- the reaction CF3C(O)CC(CF3)O* → CC(CF3)O* + CF3CO* on Ru(0001): harmonic transition-state theory on RPBE//rev-vdW-DF2 log10 of the forward rate constant in s⁻¹ (200 °C) 6.3, log10 of the forward rate constant in s⁻¹ (300 °C) 7.5, log10 of the forward rate constant in s⁻¹ (400 °C) 8.3, log10 of the backward rate constant in s⁻¹ (300 °C, per site at unit coverages) 4.4